r2SCAN+rVV10 predicts that SrCe2PuAs4 [P2/m] has a net spin moment of 0.5 μB/atom.
r2SCAN meta-GGA predicts that Sc4Bi2O [I4/mmm] has a density of states at the Fermi energy of 0.52 per eV per atom.
r2SCAN meta-GGA predicts that Zr4Au3In [P4/mmm, No. 123] has a formation energy of -0.5 eV atom⁻¹.
r2SCAN meta-GGA predicts that Ba2Pd2Au [C2/m] has a mean Bader basin volume V_Bader of Ba of 28.2 Å3, a mean Bader basin volume V_Bader of Pd of 29.6 Å3 and a mean Bader basin volume V_Bader of Au of 29.2 Å3.
HSE06 hybrid DFT predicts that K2Ti(BO3)2 [R-3m] has a computed smallest valence-to-conduction band separation at the same k-point of 3.61 eV and a computed fundamental gap including spin–orbit effects of 3.61 eV.
r2SCAN meta-GGA gives Nd3NiGaSe7 [P6_3, No. 173] a valence-band separation Ev1 − Ev2 within the VBM spin channel of 0.00 eV.
r2SCAN+rVV10 gives La2SeS [P4/mmm, No. 123] a bare Drude plasma energy of 5.63 eV, a lowest plasmon frequency of 11.66 eV, a plasmonic FOM (−Re ε/Im ε) at 633 nm of 1.1, a solar absorptance at zero transmittance of 40 %, a luminous transmittance of a 10 nm thick film of 74 % and a spectral extent of optical hyperbolicity of 0.00 eV.
r2SCAN meta-GGA predicts that Na2Mg2O3 [P2_1/c, No. 14] has an E_hull of 45 meV per atom, a cohesive energy Ec of 4.25 eV atom⁻¹ and a mass density of 2.63 g/cm^3.
r2SCAN meta-GGA gives Sc6Sb3As2Te [C2/m, No. 12] an imaginary part of the dielectric constant due to interband transitions at 3 eV of 14 and an imaginary part of the dielectric constant due to interband transitions at 5 eV of 7.6.
r2SCAN meta-GGA predicts that Mn3NiPt4 [I4/mmm] has a density of states at the Fermi energy of 0.40 per eV per atom.
r2SCAN meta-GGA predicts that CaMg2Zn10 [Fmmm] has an atomic volume of 17 Å³ per atom.
r2SCAN meta-GGA gives CsP2AtO8 [C2/m, No. 12] an atomic volume of 17 Å³ per atom.
r2SCAN+rVV10 gives Ca6Bi3P [P2_1/c, No. 14] a formation energy of -1.1 eV atom⁻¹.
r2SCAN meta-GGA gives La2NiPtN [P4/mmm, No. 123] a mean atoms-in-molecules (AIM) charge on La of 1.58 e, a mean atoms-in-molecules (AIM) charge on Ni of 0.03 e, a mean atoms-in-molecules (AIM) charge on Pt of -1.61 e and a mean atoms-in-molecules (AIM) charge on N of -1.57 e.
r2SCAN meta-GGA predicts that Ca3Pt2 [R-3, No. 148] has an optical absorption per unit volume of a small spherical particle in water between 400 and 700 nm of 25 μm²/μm³ and an optical absorption per unit volume of a small spherical particle in water between 700 and 1350 nm of 7.7 μm²/μm³.
r2SCAN+rVV10 gives Rb4SnSiSe6 [P1] an atomic volume of 34 Å³ per atom.
r2SCAN meta-GGA gives orthorhombic Ni9S8 an atomic volume of 14 Å³ per atom.
r2SCAN meta-GGA predicts that Ti3Mn2Al3 [Immm, No. 71] has a Drude plasma frequency of 2.22 eV, a square root of the mean-square Fermi velocity of 2.20 ×10⁵ m/s, a product of electrical resistivity ρ and carrier mean free path λ of 24.0 ×10⁻¹⁶ Ω m², a lowest Drude plasma frequency of 1.37 eV, a maximum plasma frequency of 2.69 eV and a resistivity–mean free path product along the best axis of 17.0 ×10⁻¹⁶ Ω m².
r2SCAN meta-GGA gives TiTa5W4 [P4/mmm] a distance between the nearest tantalum and tungsten atoms of 2.76 Å and a distance between the nearest titanium and tantalum atoms of 2.85 Å.
r2SCAN meta-GGA gives theta-CuGa2 [P4/mmm] an imaginary part of the dielectric constant due to interband transitions at 3 eV of 21 and an imaginary part of the dielectric constant due to interband transitions at 5 eV of 6.5.
r2SCAN meta-GGA predicts that Ba3Te2O9 [R-3c, No. 167] has an E_hull of 7 meV per atom, a cohesive energy Ec of 4.74 eV atom⁻¹, a mass density of 6.30 g/cm^3 and an energy of formation including the spin-orbit interaction of -2.140 eV atom⁻¹.
r2SCAN+rVV10 gives Ba2ZrSeS3 [Immm] an atomic volume of 29 Å³ per atom.
r2SCAN meta-GGA gives HfMo [Imma, No. 74] a Drude plasma frequency of 5.04 eV, a square root of the mean-square Fermi velocity of 4.69 ×10⁵ m/s, a product of electrical resistivity ρ and carrier mean free path λ of 9.51 ×10⁻¹⁶ Ω m², a lowest Drude plasma frequency of 4.07 eV, a maximum plasma frequency of 6.42 eV and a resistivity–mean free path product along the best axis of 5.86 ×10⁻¹⁶ Ω m².
r2SCAN+rVV10 predicts that NbRuTe4 [Pmn2_1, No. 31] has a density of states at the Fermi energy of 0.47 per eV per atom.